DFT results

| Formula | Symmetry | Case | Method | Remark | Result |
|---|---|---|---|---|---|
| cubic rocksalt (B1) AlN with indium and gadolinium substituting 16.7% and 16.7% of the cations, respectively | - | cell and ions relaxed to zero stress, single Al32In8Gd8N48 SQS cell | r2SCAN+rVV10 | this method missed its lab check | E − E_wz 412.9 meV per formula unit |
| amorphous indium zinc oxide with an atomic In:Zn ratio of 1:5 | - | Zn atom (bonded to 4 O at 1.93 to 2.07 Å), non-defective cell, melt-quench realization 5 | r2SCAN meta-GGA | such values missed their lab check; a learned potential made the glass | C_Q(⁶⁷Zn) -19.5 MHz; EFG asymmetry parameter η 0.41 |
| bixbyite In2O3 | - | point defect Hg(In), In site, CN = 6 (O), d_avg = 2.19 Å, M = 0 μB (q = +1), 1 μB (q = 0) | DD-r2SCAN | a lower electronic state was found; from an extrapolated curve; such barriers missed their lab check, and real ones can be far lower | electron capture barrier E_b (classical, CCD, initial charge state q = +1) 0.28 eV |
| cubic BN | - | nearest-neighbor V(B)–Si(B) pair, charge +1, spin 3/2, about Cs symmetry, nucleus: B with 4 N at 1.53 to 1.58 Å, 3.09 Å from the atom with the most spin, mean of 2 alike | HSE06 hybrid DFT | in a test radical the isotropic part was over 25% off the all-electron value | ¹¹B Fermi contact term A_iso -6.65 MHz; axial part b of the boron-11 hyperfine tensor (where A∥ = a + 2b) 1.05 MHz |
| hydroxylated α-Al2O3(0001), with 15.3 bridging OH per nm² | - | surface O atom (bonded to H and 2 Al, and to Mg of the adsorbate; 0.1 Å above the adsorbate-free surface's top heavy atom) beside the adsorbed product of the step O-H* + O-Mg(C5H5)* → (O)2Mg* + CpH (earlier: MgCp2 binds at O-H and loses Cp as CpH), coverage 0.73 per nm² | r2SCAN+rVV10 | the product may have lower forms | O–H bond length 0.97 Å; smallest bonded O–Al distance 1.85 Å; length of the longest oxygen–aluminum bond 2.07 Å; oxygen–magnesium bond distance to the adsorbate 1.89 Å |
| amorphous gallium zinc oxide with an atomic Ga:Zn ratio of 1:1 | - | Ga atom (bonded to 4 O at 1.83 to 1.87 Å) (the higher in coupling of 2 such), non-defective cell, melt-quench realization 7 | r2SCAN meta-GGA | such values missed their lab check; a learned potential made the glass | C_Q (e²qQ/h) of ⁷¹Ga 18.2 MHz; EFG asymmetry parameter η 0.51 |
| amorphous Ga2O3 | - | Ga atom (neighbours O at 1.84, 1.84 and 1.86 Å; H at 1.56 Å; nearest metal Ga at 3.04 Å; 1.56 Å from the defect) at an O vacancy holding one H (charge 0; as H on metal; the missing O was bonded to 4 Ga; nearest metals Ga at 1.7 Å, Ga at 2.2 Å, Ga at 2.2 Å, Ga at 2.3 Å and Ga at 3.4 Å) | r2SCAN meta-GGA | not checked against measurements; a learned potential made the glass; this method's Ga and In couplings were 30 to 70% too small in two measured radicals; the isotropic part lacks core polarization; this form is never the stable one in HSE06 | Ga-69 isotropic HFCC 166 MHz; ⁶⁹Ga principal hyperfine coupling (smallest in magnitude) 158 MHz; principal ⁶⁹Ga hyperfine coupling constant of intermediate magnitude 158 MHz; principal ⁶⁹Ga hyperfine coupling constant of largest magnitude 183 MHz |
| monoclinic HfO2 | P2_1/c | nearest-neighbor Sr(Hf)–Si(Hf) pair, charge -1, spin 1/2, about C1 symmetry, nucleus: Si with 5 O at 1.67 to 1.84 Å, part of the defect, 3.0 Å from the atom with the most spin | HSE06 hybrid DFT | this charge is never the stable one | atomic spin population (Voronoi partitioning) -0.003 electrons; l = 0 projected spin population in the atom's PAW sphere -0.002 electrons; atomic p spin population ρ_p (PAW sphere) -0.004 electrons; d-projected spin magnetization within the atom's PAW sphere 0.001 electrons |